DFT results

Within GFN1-xTB (tight binding), ordered Zr₀.₂₅Ti₀.₇₅Se₃ (space group Cm, no. 8) (remark: doubtful) is found to have a N(E) within ~0.4 eV of EF of 0.632 states/eV per atom.